a shorted capacitor of polar (Pca21) Hf0.5Zr0.5O2 (111) between Cr(111) electrodes (6 cation planes thick, ordered alloy, bcc Cr strained to fit the film, abrupt single-domain model, polarization counted from cubic fluorite, at the interface that the polarization points toward) was studied in r2SCAN+rVV10 (remark: not checked against measurements; the electrode is strained by up to 6.0%), where its areal density of contacts from the film's Zr to the electrode's Cr equals 13.3 per nm², its shortest length of contacts from the film's Zr to the electrode's Cr equals 3.00 Å and its mean length of contacts from the film's Zr to the electrode's Cr equals 3.22 Å.